DFT results

the gas-phase protolysis BBr3 + HCOOH → BBr2OCHO + HBr by ωB97X-D3(BJ) → S(TS) − S(separated reactants) at 298 K and 1 bar on the singlet spin surface -167.1 J/(mol K), ΔZPE‡ (singlet, relative to separated reactants) -7.7 kJ/mol